Computed values

BaNb5VO16 (Amm2) by PBE+U -> maximum local spin moment 0.000 μB
La11Co4Tl4In5 (Cmmm) by PBE -> maximum local spin moment 0.000 μB
V2AlO4 (I41/amd), -1.5% biaxial strain in the (001) plane, other dimensions held by PBE -> maximum local spin moment 1.594 μB, average in-plane stress (tensile positive) -7.610 GPa
NiAs-type MnSe by PBE -> maximum local spin moment 4.050 μB
AgMnF3 (Pm-3m) by r2SCAN (remark: not the ground state) -> maximum local spin moment 4.500 μB
Mn<sub>2</sub>O<sub>6</sub>TiZr (R3), +1% uniaxial strain along [1-100] by PBE+U -> maximum local spin moment 4.532 μB
F<sub>6</sub>LiMoRb<sub>2</sub> (Fm-3m) by RPBE -> maximum local spin moment 3.007 μB
BeCo<sub>3</sub>O<sub>4</sub> (P3m1), on the lattice of BeMg3O4 by PBEsol -> maximum local spin moment 2.505 μB
Gd<sub>8</sub>O<sub>8</sub>S<sub>3</sub>Te (P4/mmm) by PBE+U -> maximum local spin moment 6.850 μB
CoPSc<sub>4</sub> (P4/mcc) by PBE -> maximum local spin moment 0.000 μB
Fe<sub>2</sub>O<sub>5</sub>Sb (I4<sub>1</sub>/amd) by PBE -> maximum local spin moment 3.516 μB
EuCO3 (R3m), on the lattice of BaCO3 by HSE06 -> maximum local spin moment 6.739 μB
B<sub>2</sub>CdO<sub>7</sub>V<sub>2</sub> (R-3c) by r2SCAN -> maximum local spin moment 1.810 μB
Eu<sub>6</sub>Pd<sub>6</sub>Si<sub>17</sub> (I-42m) by PBE+U -> maximum local spin moment 6.680 μB
Fe<sub>2</sub>MgO<sub>4</sub> (I4<sub>1</sub>/amd), -1.6% uniaxial strain along [100] by HSE06 -> maximum local spin moment 4.215 μB; vs experiment: Fe2MgO4 (spinel, Fd-3m): ordered moment 2.48 μB (for Fe, Fe3+ on octahedral B site, 14 mol% Mg on A sites, neutron diffraction)
HfO<sub>4</sub>V (P-4m2) by PBE -> maximum local spin moment 1.188 μB
FeLiNbO<sub>4</sub> (Imma), -1.2% uniaxial strain along [100] by LDA -> maximum local spin moment 3.320 μB, E(ε) − E(0) 0.517 meV per atom, uniaxial stress σ (positive in tension) -1.274 GPa
In2RuFeO6 (R3) by WC -> maximum local spin moment 3.552 μB
Ag<sub>8</sub>Co<sub>2</sub>Cu<sub>3</sub>O<sub>10</sub> (Cm) by PBE+U -> maximum local spin moment 1.910 μB
Cs<sub>3</sub>F<sub>12</sub>KMn<sub>2</sub> (P-4m2) by r2SCAN -> maximum local spin moment 2.820 μB
F<sub>6</sub>KNi<sub>2</sub> (C2/c) by r2SCAN -> maximum local spin moment 2.110 μB
Cu<sub>3</sub>Ru (Fm-3m) by HSE06 -> maximum local spin moment 1.785 μB
alpha-FeO<sub>4</sub>S, -1.2% uniaxial strain along [100] by PBE+U -> maximum local spin moment 3.618 μB; vs experiment: unstrained FeO4S (CrVO4 type, Cmcm): ordered moment 4.1 μB (for Fe)
AlLaO<sub>6</sub>Ti<sub>2</sub> (Pmn2<sub>1</sub>) by HSE06 -> maximum local spin moment 0.840 μB